According to r²SCAN, IrCo3Ag4Te8 in R-3m (remark: doubtful: the cell and its end members may not have kept one structure) has an AgIrTe2–AgCoTe2 mixing energy (R-3m endmembers as reference) of 7.969 meV atom⁻¹.